First-principles data

rev-vdW-DF2//r²SCAN+rVV10 predicts that InMe3 adsorbed on Ge(111), with one H on each top Ge atom (coverage 0.80 per nm², reacted: split into InC2H6 (on Ge) and CH4 (with H from the surface, unbound), 1 In-C bond opened) (remark: not checked against measurements; other products may be lower) has a reaction energy for chemisorption from the gas, with reaction at the surface (negative = exothermic) of -1.58 eV.
HSE06-D3//r²SCAN+rVV10 predicts that NF3 adsorbed on fluorinated bixbyite In2O3(111), with 3.4 bridging F per nm² (coverage 0.56 per nm², reacted: split into NO (with O from the surface, unbound) and 3 × F (on In), 3 F-N bonds opened) (remark: not checked against measurements; other products may be lower) has a reaction energy for chemisorption from the gas, with reaction at the surface (negative = exothermic) of -4.27 eV.
rev-vdW-DF2//r²SCAN+rVV10 gives AlMe2(OiPr) adsorbed on bare β-Si3N4(0001) (coverage 0.67 per nm², reacted: split into Al (on N), 2 × CH3 (on Si) and C3H7O (on Si), 2 Al-C and 1 Al-O bonds opened) (remark: not checked against measurements; counts from the monomer, though the vapour can be largely dimers; the surface is metastable, as it has a lower form; other products may be lower) a reaction energy for chemisorption from the gas, with reaction at the surface (negative = exothermic) of -7.24 eV.
RPBE-D3//r²SCAN+rVV10 gives HNMe2 adsorbed on AlN(0001), with OH on three in four of the top Al atoms and H2O on the rest (coverage 1.00 per nm², reacted: C2H8N (with H from the surface, unbound)) (remark: not checked against measurements; the slab has an unscreened polarization field; the surface is metastable, as it has a lower form; other products may be lower) a reaction energy for chemisorption from the gas, with reaction at the surface (negative = exothermic) of -1.06 eV.